formula, space group, case, theory, remark, result
Pd2B (palladium boride), #58, "gallium at the boron position (Ga_B), substitution level 1/8", r2SCAN+SOC, doubtful: it includes the strain energy of another functional's geometry, substitutional energy 0.5 eV
PbAl2TiO6 (lead aluminum titanium oxide), #15, "(001)-oriented surface, 5.5 Å thin film", vdW-DF-C09, -, VBM depth below vacuum 6.0 eV
intermetallic FePt4(100) slab, #87, 9.2 Å thin film, DFT-r2SCAN, -, vacuum work function 5.1 eV
intermetallic MgLa14Bi, #123, -, rSCAN, -, electronic density of states near the Fermi level (within about 0.4 eV) 1.360 states/eV per atom